W6Si3C2N (space group P2), (001) in-plane biaxial strain of +1%, no out-of-plane cell relaxation; r²SCAN-L; density of states within about 0.4 eV of the Fermi level 0.481 states/eV per atom
HfZrSnSe6 (hafnium zirconium tin selenide) (space group P3m1); LAK; density of states within about 0.2 eV of the Fermi level 0.325 states/eV per atom
intermetallic MnCo2Sn (space group Fm-3m); PBEsol+SOC; density of states within about 0.2 eV of the Fermi level 0.317 states/eV per atom; largest spin moment on one atom 3.130 μB; largest orbital moment on one atom, in size 0.034 μB [experimental value: ordered moment 3.6 μB (L2_1, for Mn)]
ordered In0.5Al0.5BP2 (space group P3m1); PET-MAD-S 1.6 (machine-learned potential); bulk modulus 97 GPa